[hybrid DFT (HSE06)] Ga dangling bond (backed by two As and one O) with Si in place of the Ga near the interface of Al2O3 on cation-terminated In0.5Ga0.5As(001), 0.4 Å into the In0.5Ga0.5As from interface 1, the upper cation-terminated (001) face of In0.5Ga0.5As against Al2O3 (remark: one site in one model; one charge is only metastable; a nearby site is lower; a lower state of another sort isn't counted; this method missed its lab check): (0/-2) charge transition level above the VBM of In0.5Ga0.5As = 1.46 eV